Formula & System & Method & Remark & Lower limit of log10 r_uptake(Cu(111)) − log10 r_uptake(Al₂O₃) at 150 °C & Lower limit of log10 r_uptake(Cu(111)) − log10 r_uptake(Al₂O₃) at 250 °C & Lower limit of log10 r_uptake(Cu(111)) − log10 r_uptake(Al₂O₃) at 350 °C & Upper limit of the common logarithm of the uptake rate on Cu(111) divided by that on Al₂O₃, 150 °C & Upper limit of the common logarithm of the uptake rate on Cu(111) divided by that on Al₂O₃, 250 °C & Upper limit of the common logarithm of the uptake rate on Cu(111) divided by that on Al₂O₃, 350 °C \\
\hline
Cu(111) (clean) vs. a-Al₂O₃ (7.2 OH nm⁻²) & initial uptake of methoxo(methyl)bis(methylcyclopentadienyl)hafnium with no inhibitor, precursor at 10 Pa & transition-state theory on optB88-vdW//r²SCAN+rVV10 (no better than guessing on published processes) & r2SCAN+rVV10 missed its lab check on sticking probabilities; first steps on ideal surfaces, not a film's selectivity; one patch of a glass that a learned potential made; the limits are for a further step that takes 1 s or no time; the slab has a lower form; this approach missed its lab check on selectivity; uptake on Cu(111) may be too high & -10.2 & -8.6 & -7.0 & -2.0 & -1.9 & -1.4 \\